transition-state theory on optB88-vdW//r2SCAN+rVV10 (no better than guessing on published processes) gives the initial uptake of MoCl5 after the inhibitor tris(dimethylamino)(methyl)silane (100 Pa; a full layer wherever it stays) on bare Mo(110) vs. amorphous Si3N4 (4.3 nm⁻² NH2, 4.3 nm⁻² NH) (precursor pressure of 10 Pa) (remark: r2SCAN+rVV10 missed its lab check on sticking probabilities; first steps on ideal surfaces, not a film's selectivity; one patch of a glass that a learned potential made; the limits are for a further step that takes 1 s or no time; the slab has a lower form; this approach missed its lab check on selectivity; uptake on Mo(110) may be too high; uptake on Si3N4 may be too high) a lower limit of log10 of the uptake rate on Mo(110) over that on Si3N4 (400 °C) of -1.9 and a upper limit of log10 of the uptake rate on Mo(110) over that on Si3N4 (400 °C) of 0.0.